Simulation summary

## LuAgTe₂ [P3m1, #156], temperature: 300
Boltzmann equation in PET-MAD, on a structure that the potential relaxed and DFT didn't results
mean lattice thermal conductivity at 300 K by the Boltzmann equation in a learned potential: 0.665 W/(m K)
lattice thermal conductivity in its best direction at 300 K by the Boltzmann equation in a learned potential: 0.76 W/(m K)
lattice thermal conductivity in its worst direction at 300 K by the Boltzmann equation in a learned potential: 0.47 W/(m K)
ratio of the best direction's lattice thermal conductivity to the worst's at 300 K by the Boltzmann equation in a learned potential: 1.64
mean lattice thermal conductivity with one isotope of each element at 300 K by the Boltzmann equation in a learned potential: 0.67 W/(m K)
mean width of the phonons, as a share of their frequency, at 300 K by the Boltzmann equation in a learned potential: 6.70 %

## Cs₅Ga₃Se₇ [C2/m, #12]
r2SCAN+rVV10 results
shear modulus: 7 GPa
Young's modulus: 18 GPa

## Ca₃Ag₄ [R-3, #148]
DFT-r2SCAN results
magnetic moment: 0.00 μB/atom

## MgTi₃N₄ [Cmmm, #65]
G₀W₀@r2SCAN results
lifetime of electrons at 2 eV by G0W0: 2.6 fs
inelastic mean free path of electrons at 2 eV by G0W0: 0.46 nm
inelastic mean free path of electrons at 5 eV by G0W0: 0.3 nm
lifetime of holes at 2 eV by G0W0: 9.2 fs
inelastic mean free path of holes at 2 eV by G0W0: 3.9 nm

## MgCd₂Te₃ [Cc, #9]
Boltzmann equation in r2SCAN+rVV10 results
ratio of the best direction's lattice thermal conductivity to the worst's at 300 K by the Boltzmann equation in r2SCAN: 1.12
lattice thermal conductivity in its worst direction at 300 K by the Boltzmann equation in r2SCAN: 3.30 W/(m K)
mean width of the phonons, as a share of their frequency, in r2SCAN with dispersion forces at 300 K: 1.8 %
mean lattice thermal conductivity at 300 K by the Boltzmann equation in r2SCAN: 3.48 W/(m K)

## In₂GaAs₃ [I-4m2, #119]
r2SCAN+rVV10 with the gap of HSE06, with independent particles results
film's extinction coefficient k at 193 nm: 2.65
film's refractive index n at 193 nm: 1.54

## As₄Se₃S₃ [Pmc2₁, #26]
r2SCAN with independent particles and HSE06's gap, where absorption reaches 1 per μm results
remark: by direct transitions alone, 0.09 eV above the indirect gap
photon energy at which absorption reaches 1 per μm: 1.34 eV

## NaSn₃Te₄ [Cmmm, #65]
r2SCAN+rVV10 results
magnetic moment: 0.00 μB/atom

## Ca₃Ga₃TaSi₂O₁₄ [P321, #150]
DFT-r2SCAN results
density: 4.63 g/cm³
energy above competing phases: 5 meV/atom
cohesive energy: 6.00 eV/atom
measured: density 4.63 g/cm³ (langasite type, single crystal, 298 K)

## Gd2SnI2 [P-3m1]
r2SCAN+rVV10 results
volume: 36.0 Å³/atom

## Ti₂Si [I4/mcm, #140], (211) facet
DFT-r2SCAN results
surface energy: 2.30 J/m2

## Ba2TaNb4O9 [P4/mmm]
Eliashberg theory (on r2SCAN's linear response, with PBEsol's spin-orbit correction) results
Sommerfeld coefficient γ in r2SCAN, with any correction for spin-orbit coupling: 6.25 mJ/(mol K²)
superconducting temperature by anisotropic Eliashberg theory in r2SCAN, with any correction for spin-orbit coupling: 1.8 K
electron-phonon coupling λ: 0.22
superconducting temperature by isotropic Eliashberg theory in r2SCAN, with any correction for spin-orbit coupling: 0.0 K
product of λ and the phonons' mean square energy in r2SCAN, with any correction for spin-orbit coupling: 373 meV²
logarithmic mean energy of the phonons that couple in r2SCAN, with any correction for spin-orbit coupling: 32.5 meV